A Zn atom (with a share of the trapped electrons; neighbours O at 1.90 and 2.01 Å; nearest metal Zn at 2.38 Å; 1.88 Å from the defect) at an O vacancy (charge 0; the missing O was bonded to 4 Zn; nearest metals Zn at 1.8 Å, Zn at 1.8 Å, Zn at 1.9 Å, Zn at 3.0 Å and Ga at 3.3 Å) in amorphous Ga-Zn oxide (Ga:Zn = 1:1) was studied in r2SCAN (remark: a learned potential made the glass), where its gain of s electrons in the atom's sphere (relative to the same atom without the defect) equals 0.10.